Computed values

- IrRh (R-3m), neutral C interstitial, 32-atom cell: r²SCAN+D3(BJ)-ATM density of states within about 0.4 eV of the Fermi energy 1.089 states/eV per atom
- Sr₄Ni₄Sb₃AsN₂ (P1): MACE-MPA-0 (machine-learned potential) polycrystalline shear modulus in the Voigt-Reuss-Hill approximation 19.43 GPa, aggregate Young's modulus Y (VRH) 51.18 GPa, highest Gamma-point phonon wavenumber of the calculated cell 690.6 1/cm, mixing energy relative to Sr₂Ni₂As₂N and Sr₂Ni₂Sb₂N in the C2/m structure 8.610 meV per atom, Voigt-Reuss-Hill Poisson ratio ν_VRH 0.317, longitudinal wave speed cL in a polycrystal 3.496 km s⁻¹
- Au₃TaSe₃S (R3m): DFT (r2SCAN) orientationally averaged effective hole mass (harmonic average) 0.490 m₀, polycrystalline shear modulus in the Voigt-Reuss-Hill approximation 17.07 GPa, aggregate Young's modulus Y (VRH) 43.89 GPa, mixing energy relative to Au₃TaSe₄ and Au₃TaS₄ in the P-43m structure -3.716 meV per atom, Voigt-Reuss-Hill Poisson ratio ν_VRH 0.285, longitudinal wave speed cL in a polycrystal 2.690 km s⁻¹
- VMnIrNi (Pmmm), point defect Mn(Ir)⁰, supercell size: 32 atoms: DFT (r2SCAN) (remark: doubtful) density of states within about 0.4 eV of the Fermi energy 0.767 states/eV per atom, spin polarization P close to the Fermi level -39.72 %, total spin magnetic moment of the cell 22.03 μB, maximum local spin moment 3.500 μB
- dimagnesium iron hexahydride (Mg₂FeH₆) (Fm-3m), point defect V(Mg)⁰, relative to the pure elements, supercell of 36 atoms: DFT-PBEsol energy of formation 4.5 eV
- Sn3Si5C2Ge6 (P1), neutral C vacancy (next to 4 Si), 32-atom cell, from the pure elements: rev-vdW-DF2 (remark: doubtful: it includes the strain energy of another functional's geometry) energy of formation -0.6 eV
- Fe3Ni (R-3m): DFT (LDA) density of states within about 0.2 eV of the Fermi energy 1.143 states/eV per atom, ⟨vF⟩ 2.753 10⁵ m/s, spin polarization P close to the Fermi level -40.19 %, maximum local spin moment 2.423 μB
- hexagonal digallium trisulfide (P6₁), point defect Ge(S) (site 3 of 3), 1 in every 18 substituted: DD-r²SCANH calculated largest gap near EF 2.398 eV, calculated electronic gap between occupied and empty levels 2.398 eV; vs experimental value: undoped Ga2S3 (Cc): band gap 2.8 eV
- In7GaTe8 (C2), Sn substituting for In (site 5 of 5), 1 in 14: DFT-PBEsol substitution energy E_sub 0.6 eV
- ZrPtIn (F-43m): PET-OMat-S (machine-learned potential) cell volume per atom 22 Å3/atom
- (001)-oriented Mg₃PtPd surface (Cmcm), film 9.1 angstroms in thickness: DFT (r2SCAN) vacuum work function 4.1 eV
- Cu₈Sb (I4/mmm): DFT (r2SCAN) cell volume per atom 13 Å3/atom
- (11-20)-oriented MgPbSe₂ surface (R3m), film 6.0 angstroms in thickness: hybrid DFT (HSE06) E_surf 0.4 J/m2
- MgSn2O3 (Pmmn), neutral Mg-on-Sn antisite, 24-atom cell: r²SCAN+D3(BJ) average nearest-neighbor outward relaxation at the defect site 0.115 angstrom, greatest distance moved by any host atom 0.352 angstrom
- Ti₆RuCo₃Cu₂ (P4mm), point defect Fe(Ru), 1 in every 4 substituted: DFT-PBEsol substitution energy E_sub 0.5 eV
- Rb2PdH4 (P42/mnm), (100) surface, 5.8 Å film: DFT (r2SCAN) CBM depth below vacuum 1.1 eV
- Cd₃SnTe₄ (I-42m), point defect Cd(Sn)⁰, supercell size: 32 atoms: DFT (r2SCAN) average nearest-neighbor outward relaxation at the defect site -0.200 angstrom, greatest distance moved by any host atom 0.205 angstrom
- (11-20)-oriented CsScS₂ surface (P6₃/mmc), film 9.6 angstroms in thickness: DFT (r2SCAN) IP 4.1 eV
- La₃Pd₂Si₂N₃ (I4/mmm): hybrid DFT (HSE06) density of states within about 0.4 eV of the Fermi energy 0.275 states/eV per atom
- BeZn₃S₄ (I-42m): DFT (r2SCAN) ΔHf -1.0 eV atom⁻¹
- ScBi3O6 (P21/c), neutral Sc vacancy, 40-atom cell: DFT (r2SCAN) total spin magnetic moment of the cell 1 μB, maximum local spin moment 0.196 μB
- Nb₆RhAu (Pm-3): PBEsol+DMFT max. long-lived d moment (PM state) 0.126 μB, maximum instantaneous local moment of a d shell 1.745 μB
- Al₄In₂PSb₅ (Aem2): DFT-PBEsol electron effective mass 0.08 m₀
- Ti₄SnC₂Se (P-6m2): PET-OMat-S (machine-learned potential) polycrystalline shear modulus in the Voigt-Reuss-Hill approximation 99.45 GPa, aggregate Young's modulus Y (VRH) 242.3 GPa, second-order elastic constant C11 264.8 GPa, second-order elastic constant C12 81.64 GPa, second-order elastic constant C13 76.90 GPa, second-order elastic constant C33 289.1 GPa